reaction Mo(PhEt)* → Mo(cyclo[C(CHCH3)CHCHCHCHCH])* + H* on Mo(321), PhEt: ethylbenzene
functional: RPBE//rev-vdW-DF2
remark: this method puts whole depositions too far uphill
ΔE_rxn (species adsorbed separately): -0.88 eV

amorphous SiO2 with 4.1 OH/nm², reaction OH* + PhPO3H2 → C6H6O3P* + H2O (PhPO3H2 = phenylphosphonic acid), 1.45 nm² supercell
functional: r2SCAN+rVV10
remark: not checked against measurements; one patch of a glass that a learned potential made; the slab has a lower form
ΔE_r for forming the adsorbed products from the non-interacting reactants: -1.32 eV
ΔE, separated reactants → separated products: -0.62 eV
annealed-surface reaction energy, separated reactants to separated products: -0.92 eV
E_des of the gaseous product: 0.70 eV

Al(CH3)2BrCl + ScBr2 → Al(CH3)BrCl + Sc(CH3)Br2 reaction with all species adsorbed on Al/Sc-terminated Al3Sc(111)
functional: optB88-vdW//rev-vdW-DF2
remark: this method puts whole depositions too far uphill
ΔE_rxn (species adsorbed separately): -0.43 eV

reaction Ta(N(CH3)2)N* + H* → TaN* + HN(CH3)2* on N-terminated ε-TaN(10-11)
functional: optB88-vdW//rev-vdW-DF2
remark: this method puts whole depositions too far uphill
ΔE_rxn (species adsorbed separately): 0.97 eV

bare Ru(0001), reaction Hf(NMe2)4 → Hf(NMe2)3* + NMe2* (Hf(NMe2)4 = tetrakis(dimethylamido)hafnium) at a full inhibitor layer of ethanol (bound by EtOH → C2H5O* + ½ H2; 5.7 per nm²), less one molecule per cell,, 1.57 nm² cell
functional: rev-vdW-DF2//r2SCAN+rVV10
remark: not checked against measurements; a product has no bond to the surface, and might desorb; the inhibitors move aside, over an unknown barrier
ΔE_r for forming the adsorbed products from the non-interacting reactants: -0.48 eV

reaction CH2CCHCH* + O* → CHCHCCH* + OH* on the Rh(111) surface
functional: rev-vdW-DF2
remark: not checked against measurements
ΔE_rxn (species adsorbed separately): 0.23 eV

dissociation of adsorbed MoO(NH2)Cl3 into adsorbed MoO(NH)Cl3 and H on Mo/N-terminated β-Mo2N(001)
functional: optB88-vdW//rev-vdW-DF2
remark: this method puts whole depositions too far uphill
ΔE_rxn (species adsorbed separately): 0.29 eV

clean Cu(111), reaction Mo(cht)(CO)3 → C10H7MoO3* + H* (by C-H scission; Mo(cht)(CO)3 = tricarbonyl(cycloheptatriene)molybdenum), 0.88 nm² supercell
functional: RPBE//r2SCAN+rVV10
remark: not checked against measurements
ΔE_r for forming the adsorbed products from the non-interacting reactants: 1.88 eV

C2H5* → CH3CH* + H* on Pt(111)
functional: optB88-vdW//rev-vdW-DF2
remark: not checked against measurements
ΔE_rxn (species adsorbed separately): 0.13 eV

hydroxylated anatase TiO2(001) with 4.7 terminal OH/nm², reaction O-H* + (O)2TiCl2* → (O)3TiCl* + HCl (later ligand exchange; following O-H* + TiCl4 → O-TiCl3* + HCl and then O-H* + O-TiCl3* → (O)2TiCl2* + HCl; the grafted Ti is bonded to two O of the surface), 1.28 nm² surface cell
functional: RPBE//r2SCAN+rVV10
remark: not checked against measurements; may be largely strain
net reaction energy to the desorbed, separated products: 0.92 eV
E_rxn, adsorbed final state, no desorption: 1.10 eV
desorption energy of the gas-phase product: -0.18 eV

otherwise H-covered Si(001) with a (2×1) reconstruction, reaction SiCl2(g) → SiCl2* (addition to dangling bonds; the Si atom bridges the two sites) at the two atoms of one dimer (bare Ge and bare Ge), 2.36 nm² surface cell
functional: RPBE//r2SCAN+rVV10
remark: not checked against measurements
reaction energy with the separated reactants as the zero of energy, to the product: -1.38 eV

Rh(C2H4)Cl2* dissociation into RhCl2* and C2H4* on the Al/Rh-terminated RhAl(110) surface
functional: rev-vdW-DF2
remark: this method puts whole depositions too far uphill
ΔE_rxn (species adsorbed separately): -0.40 eV

Si(100)-(2×1) with H-Si-Si-H surface dimers (one H per dimer atom), reaction Si-H* + RuCpEt(CO)2 → Si-Et* + RuH(C5H5)(CO)2 (RuCpEt(CO)2 = dicarbonyl(cyclopentadienyl)(ethyl)ruthenium), 1.18 nm² supercell
functional: r2SCAN+rVV10
remark: not checked against measurements
ΔE_r for forming the adsorbed products from the non-interacting reactants: -1.19 eV
ΔE, separated reactants → separated products: -0.74 eV
E_des of the gaseous product: 0.45 eV

cleavage of adsorbed cyclo[CH(SiH2)CHCHCHCH] into adsorbed cyclopentadienyl and adsorbed SiH2 on the Si-terminated NiSi2(111) surface
functional: rev-vdW-DF2
remark: not checked against measurements
ΔE_rxn (species adsorbed separately): 0.40 eV

Cu2O(100) with a bridging OH density of 5.6 nm⁻², as a model of the native oxide on Cu, reaction Mo(C6H6)2 → Mo(C6H6)* + C6H6, 1.43 nm² supercell
functional: rev-vdW-DF2//r2SCAN+rVV10
remark: not checked against measurements; a structure isn't fully relaxed
ΔE, separated reactants → separated products: 0.34 eV
annealed-surface reaction energy, separated reactants to separated products: 0.09 eV

the reaction W(CH2)(CH3)5* → W(CH3)5* + CH2* on Si-terminated tetragonal WSi2(112)
functional: RPBE//rev-vdW-DF2
remark: this method puts whole depositions too far uphill; the surface itself rearranges
ΔE_rxn (species adsorbed separately): 0.17 eV

Co(CH2CHCH)(CO)3* → Co(CO)3* + CH2CHCH* on Si-terminated CoSi2(111)
functional: RPBE//rev-vdW-DF2
remark: this method puts whole depositions too far uphill
ΔE_rxn (species adsorbed separately): -0.68 eV

hydroxylated monoclinic HfO2(-111) with 2.3 terminal and 2.3 bridging OH/nm², reaction O-H* + O-Hf(OMe)3* → (O)2Hf(OMe)2* + MeOH (later ligand exchange; following O-H* + Hf(OMe)4 → O-Hf(OMe)3* + MeOH; the grafted Hf is bonded to two O of the surface), 1.31 nm² surface cell
functional: r2SCAN+rVV10
remark: not checked against measurements
net reaction energy to the desorbed, separated products: 3.51 eV
reaction energy to infinitely separated products (best site among those sampled): 2.26 eV
E_rxn, adsorbed final state, no desorption: 1.83 eV
desorption energy of the gas-phase product: 1.68 eV

CHNH* → HCN* + H* on Ir(111)
functional: r2SCAN+rVV10//rev-vdW-DF2
remark: not checked against measurements
ΔE_rxn (species adsorbed separately): 0.40 eV

adsorbed Si2H6 + adsorbed Br → adsorbed SiH3SiH2 + adsorbed HBr on Si-terminated Mo3Si(110)
functional: RPBE//rev-vdW-DF2
remark: not checked against measurements; an adsorbate has partly split
ΔE_rxn (species adsorbed separately): 0.56 eV

Al(C2H5)F2* → AlF2* + C2H5* on Al-terminated Al3Ti(110)
functional: optB88-vdW//rev-vdW-DF2
remark: this method puts whole depositions too far uphill
ΔE_rxn (species adsorbed separately): 0.54 eV

cleavage of adsorbed CCCC into 2 surface-bound C2 fragments on the silicon-terminated (011) surface of IrSi (unit cell with b < a < c)
functional: RPBE//rev-vdW-DF2
remark: not checked against measurements
ΔE_rxn (species adsorbed separately): 0.49 eV

reaction SiH2SiH2* → 2 SiH2* on Si-terminated C54-TiSi2(111)
functional: rev-vdW-DF2
remark: not checked against measurements
ΔE_rxn (species adsorbed separately): -0.10 eV

CH3NH* dissociation to CH3N* and H* on NiSi(010) with mixed Ni/Si termination (indexed with b < a < c)
functional: optB88-vdW//rev-vdW-DF2
remark: not checked against measurements
ΔE_rxn (species adsorbed separately): -0.30 eV

conversion of cyclo[CH(SiCl)CHCHCHCH]* to cyclo[CH(Si)CHCHCHCH]* + Cl* over Si-terminated t-MoSi2(112) (t = tetragonal)
functional: r2SCAN+rVV10//rev-vdW-DF2
remark: not checked against measurements; the surface itself rearranges
ΔE_rxn (species adsorbed separately): -0.18 eV

organosilicate glass (SiCOH) with CH3/Si = 2/3 (Si27C18O45H54 model), reaction Si-CH3 + NH3 → Si-NH2 + CH4 of one molecule with one Si-CH3 bond, one bond selected for low E_TS, r = 1.83 Å, θ(Si–C–X) = 110°/110°/112°, nearest neighbors of attacked Si: 3 O and 1 C, of leaving C: 3 H and 1 Si
functional: r2SCAN on r2SCAN+rVV10 geometries
remark: the same calculation in r2SCAN+rVV10 missed its lab check on reaction energies; the glass is a bond-switching model
final-state energy relative to the free reactant molecule and pristine glass (by-product in the gas phase, negative if exoergic): -0.78 eV

otherwise hydrogen-terminated GaN(0001) 2×2 surface with nitrogen adatoms, reaction SiH3* + H* → SiH4(g) (recombinative desorption) at an adatom and the nearest rest atom (N-SiH3 and Ga-H), 1.05 nm² surface cell
functional: HSE06-D3(BJ)//r2SCAN+rVV10
remark: not checked against measurements
net reaction energy to the desorbed, separated products: 3.70 eV
E_rxn, adsorbed final state, no desorption: 3.09 eV
desorption energy of the gas-phase product: 0.61 eV

surface reaction Zn(C2H5)(ads) + H(ads) → Zn(ads) + C2H6(ads) on Co(0001)
functional: optB88-vdW//rev-vdW-DF2
remark: this method puts whole depositions too far uphill
ΔE_rxn (species adsorbed separately): -0.10 eV